Calculated properties

AM05 gives MnRhCoGe (F-43m) (+1% uniaxial strain along [111]) a mean density of states in a window of roughly ±0.2 eV centred on E_F of 0.307 states/eV per atom, a mean Fermi velocity ⟨v_F⟩ of 5.406 10⁵ m/s, a degree of spin polarisation around E_F of 73.07 % and a maximum local spin moment of 3.255 Bohr magnetons.